First-principles data

P42/nmc tetragonal ZrO$_{2}$, Y on 6.25% of cation sites, compensating O vacancies on 1.56% of O sites, ε$_{xx}$ = ε$_{yy}$ = -3% referred to the polar phase's (111) plane, this phase's own lowest-energy orientation, one SQS realization, Zr$_{30}$Y$_{2}$O$_{63}$
functional: HSE06 on r2SCAN+rVV10 geometries
remark: the same calculation in r2SCAN+rVV10 missed its lab check; the tetragonal cell is distorted, and is tetragonal only on average
energy relative to the polar Pca21 film: -39.8 meV per formula unit

antipolar orthorhombic Pbca Hf$_{0.5}$Zr$_{0.5}$O$_{2}$ with a silicon cation fraction of 6.25%, ε$_{xx}$ = ε$_{yy}$ = -2% referred to the polar phase's (111) plane, this phase's own lowest-energy orientation, one SQS realization, Hf$_{15}$Zr$_{15}$Si$_{2}$O$_{64}$
functional: r2SCAN
remark: not checked against measurements
energy relative to the polar Pca21 film: 13.9 meV per formula unit

antipolar orthorhombic Pbca ZrO$_{2}$ with a titanium cation fraction of 6.25%, ε$_{xx}$ = ε$_{yy}$ = +2% referred to the polar phase's (001) plane, this phase's own lowest-energy orientation, one SQS realization, Zr$_{30}$Ti$_{2}$O$_{64}$
functional: PBEsol
remark: not checked against measurements
energy relative to the polar Pca21 film: -7.2 meV per formula unit

ZrO$_{2}$ (monoclinic, P21/c), polar-phase (111) in-plane lattice, ε$_{∥}$ = 0%, this phase in its lowest-energy epitaxial orientation
functional: r2SCAN
remark: not checked against measurements; the monoclinic phase is strongly distorted
energy relative to the polar Pca21 film: 27.6 meV per formula unit